formula	symmetry	system	theory	remark	result
InGaZnO4	P2/m	Fe on Ga's site, Ga and Zn ordered in rows, charge +1, spin 2, about Cs symmetry, nucleus: Fe with 5 O at 1.81 to 1.98 Å, part of the defect and with the most spin	PBEsol on HSE06 geometries	-	local spin population from Voronoi analysis 3.141 electrons
gaseous Ta(NEt2)⁻	-	anion of: (diethylamido)tantalum	ωB97M-V//ωB97X-D3(BJ)	-	ground state multiplicity M 4
gaseous digermane (Ge2H6)	-	Ge atom (bonded to 3 H and Ge; one of 2 alike), free molecule	r2SCAN ΔSCF on r2SCAN+rVV10 geometries	a 3p hole stands in for the 3d one	Ge 3d5/2 BE (vs. E_vac, one-point calibration to experiment) 36.37 eV; Ge 3d5/2 CLS relative to Ge coordinated to 4 H in an isolated GeH4 molecule -0.48 eV; initial-state component of the Ge 3d5/2 binding energy shift with respect to Ge coordinated by 4 H atoms in gaseous GeH4 0.05 eV; final-state effect on the Ge 3d5/2 core-electron binding energy shift from Ge bonded to 4 H in gaseous GeH4 -0.53 eV
MoO2Br2(ads) on Mo(110)	-	-	rev-vdW-DF2	-	d_min(Mo_ads-Mo_surf) 2.44 Å; nearest surface Mo distance from adsorbate Br 2.76 Å; nearest surface Mo distance from adsorbate O 2.05 Å; longest intra-adsorbate Mo-Br bond length 2.84 Å; longest intra-adsorbate Mo-O bond length 2.15 Å
Ru (0001), bare	-	reaction [C2H5O]* + HfCp(NMe2)3 → NMe2* + [C2H5O]Hf(C5H5)(NMe2)2 (HfCp(NMe2)3 = (cyclopentadienyl)tris(dimethylamido)hafnium) at a full inhibitor layer of ethanol (bound by EtOH → C2H5O* + ½ H2; 5.7 per nm²), less one molecule per cell,, lateral cell area: 1.57 nm²	rev-vdW-DF2//r2SCAN+rVV10	not checked against measurements; the separated products may be too high	reaction energy from the separated reactants to the separated products 0.29 eV
t-ZrO2:Sc (P42/nmc) with 6.25% Sc on the cation sublattice and 1.56% charge-compensating V_O on the O sublattice	-	epitaxially strained to the (111) plane of the polar phase at -3% biaxial strain, in its own lowest-energy orientation, single Zr30Sc2O63 SQS	r²SCAN	the same calculation in r2SCAN+rVV10 missed its lab check; the tetragonal cell is distorted, and is tetragonal only on average	mean static dielectric constant at fixed strain 26.9; static permittivity normal to the film at fixed strain, with its fourfold axis at about 55° to the film's normal 27.5; smallest eigenvalue of the static εr tensor at zero strain change 17.8; median principal value of the static relative permittivity tensor, constant strain 29.1; largest principal static relative permittivity ε^S 33.9
(La, W) co-doped rutile TiO2 with 2 La and 1 W on Ti sites in 8 formula units	-	minimum-energy configuration among those tried, relaxed to σ = 0, SG P1, ideal rutile axes a ≤ b, one domain, 0 K, constant strain	r2SCAN+rVV10 with PBEsol's Born charges and ε∞	this method missed its lab check; the rutile cell is partly reconstructed; undoped rutile TiO2 comes out much too soft	lowest principal static k-value 15.2; intermediate principal static relative permittivity 21.4; highest principal value of the static permittivity tensor 44.3
clean (111)-oriented platinum surface	-	one impact of a neutral 6.8 eV Xe atom, incident angle 45° (0° = normal), undeflected path 1.31 Å from one Pt and 1.61 Å from a second, both in the topmost layer, sample at 0 K, frame with the highest force on the projectile	RPBE on r2SCAN geometries	not checked against measurements; one trajectory, not a mean	potential energy V (zero for the slab at rest with the projectile far away) 3.49 eV
single Ru atom on free-standing graphene with a six-atom vacancy (one ring removed) whose 6 edge atoms are substituted by N	-	-	RPBE on r2SCAN+rVV10 geometries	the same calculation in r2SCAN+rVV10 missed its lab check	Eb at the lowest-energy site, relative to the free atom (positive = bound) 4.10 eV; most favourable site energy, adatom on the perfect sheet taken as zero -3.18 eV
β-Si3N4 (0001) with surface densities of 6.0 nm⁻² for NH2 and 6.0 nm⁻² for NH	-	N atom (in C5H15N2Si; bonded to 2 C and Si; one of 2 alike) of the adsorbed product of the step N-H* + SiMe2(NMe2)2 → N-SiMe(NMe2)2* + CH4, adsorbed at an areal density of 0.67/nm²	r2SCAN+rVV10	the product may have lower forms	d_min(N–C) 1.44 Å; largest bonded N–C distance 1.45 Å; bond distance R(N–Si) 1.74 Å; vertical position with respect to the top non-H surface atom prior to adsorption 2.6 Å
a-SiC:H with 42 at.% H (modeled as Si40C44H60)	-	reaction Si-C + H2 → Si-H + H-C of one molecule with one Si-C bond, at one 1.97 Å bond picked for a low transition state, with the attacked Si bonded to 3 C and 1 Si, and the leaving C to 2 H and 2 Si at angles of 103°, 110° and 130° to the bond	PBE0-D3(BJ) on r2SCAN+rVV10 geometries	the same calculation in r2SCAN+rVV10 missed its lab check on reaction energies; the glass is a bond-switching model	energy of reaction from the separated gas molecule and glass, negative when energetically favored -0.52 eV
Sc-doped wurtzite AlN with Sc on 41.7% of cation sites, filling adjacent (0001) planes one after another	-	no applied stress or strain, Al28Sc20N48 cell, mono-domain	GGA-PBEsol	-	piezoelectric modulus d33 16.9 pm/V; piezoelectric modulus d31 -6.8 pm/V; piezoelectric modulus d15 -4.7 pm/V; d33,f with in-plane substrate clamping, along c 8.69 pm/V
TiCp adsorbed on Si-terminated C49-TiSi2(021) (axes a < c < b)	-	-	rev-vdW-DF2	-	q_Bader(ads) 0.80 e; work function change upon adsorption at one adsorbate per 1.36 nm² -0.40 eV; maximum harmonic vibrational wavenumber of the adsorbate 3155 1/cm
gas-phase reaction PH2(tBu) + HF → PH2F + isobutane	-	-	ωB97M(2)//PBE0-D3(BJ)	-	ΔH_rxn at 298 K -23.8 kJ/mol
gas-phase dissociation PH2Et → PH2 + C2H5	-	-	ωB97M-V//ωB97X-D3(BJ)	not checked against measurements	bond dissociation energy at 0 K 2.97 eV
Cu (111), bare	-	reaction SiH(NMe2)3 → Si(NMe2)3* + H* (SiH(NMe2)3 = tris(dimethylamino)silane), lateral cell area: 0.88 nm²	RPBE//r2SCAN+rVV10	r2SCAN+rVV10 missed its lab check on barriers	ETS − EIS, with the adsorbed state as initial state (IS) 0.27 eV; TS energy relative to separated reactants 1.45 eV
SiO2 (amorphous, surface OH: 4.1 nm⁻²)	-	band of the O-H stretch of weakly hydrogen-bonded OH bonded to Si (one mode per cell) at the reacting site after the step O-H* + SiH2I2 → O-SiH2I* + HI, lateral cell size 1.5 nm²	GGA-PBEsol	such values missed their lab check in r2SCAN+rVV10; one small patch, and a learned potential made the glass; the product may have lower forms	harmonic vibrational frequency 3406 1/cm
amorphous HfO2 with 6.7 F per nm²	-	ligand transfer F* + AlCl(CH3)2 → CH3* + AlFCl(CH3), which hands CH3 to a top Hf atom (originally bonded to 5 F and 1 O), 1.19 nm² cell	HSE06-D3(BJ)//r2SCAN+rVV10	not checked against measurements; one patch of a glass that a learned potential made; the surface is metastable, as it has a lower form	energy of adsorption before the reaction step (negative if bound) -2.06 eV; reaction energy from the separated reactants to the separated products 0.32 eV; reaction energy with products still adsorbed, relative to the separated reactants -1.43 eV; desorption energy (E_des) of the gas-phase product 1.75 eV
Ru atom dissolved interstitially in amorphous Si2N2O	-	total cell charge 0, mean over cells of the lowest-energy site	r²SCAN	a learned potential made the glass; the guest binds to a flaw of the glass in some cells	QTAIM charge of Ru -0.09 e; total magnetization 1.3 μB
the gas-phase ion-pair formation e⁻ + GaH2(SiMe3) → GaH(SiMe3)⁺ + H⁻ + e⁻	-	-	CCSD(T)//ωB97X-D3(BJ)	not checked against measurements	0 K thermochemical threshold energy 8.50 eV
W (110), bare	-	reaction Hf(OtBu)4 → Hf(OtBu)3* + OtBu* (Hf(OtBu)4 = tetrakis(tert-butoxo)hafnium) at a full inhibitor layer of acetic acid (bound by AcOH → C2H3O2* + ½ H2; 7.4 per nm²), surface cell area 1.48 nm², p = 10 Pa	transition-state theory on rev-vdW-DF2//r2SCAN+rVV10	not checked against measurements; a surface atom is drawn up, over an unknown barrier; from a constrained structure, not a true saddle; the final products' energy is unknown; the inhibitors move aside, over an unknown barrier; with estimated vibrations	log10 of the site-normalised net rate (s⁻¹) at 150 °C, parallel reactions not considered -100.6; log10 of the site-normalised net rate (s⁻¹) at 250 °C, parallel reactions not considered -82.8; log10 of the site-normalised net rate (s⁻¹) at 350 °C, parallel reactions not considered -70.6
initially adsorbate-free monoclinic ZrO2(-111) after uptake of 6.8 HCl per nm²	-	removal of one surface atom as ZrCl4(g), lateral cell area of 1.33 nm²	HSE06//r2SCAN+rVV10	not checked against measurements; a rebuilt layer, which a real surface needn't reach; an upper bound	removal energy at the easiest site found, with any ligands taken from the surface 3.67 eV
the gas-phase silylation In(CH3)3 + SiHCl3 → In(SiCl3)(CH3)2 + CH4	-	-	CCSD(T)//ωB97X-D3(BJ)	not checked against measurements	ΔrH(298 K) -54.9 kJ/mol
the gas-phase reaction Ir(acac)(CO)2 → Ir(acac)(CO) + CO	-	acac: acetylacetonato	a collision-limit estimate on PBE0-D3(BJ)	not checked against measurements	log10(k∞,max/s⁻¹) at 200 °C -14.8; log10(k∞,max/s⁻¹) at 300 °C -9.0; log10(k∞,max/s⁻¹) at 400 °C -5.0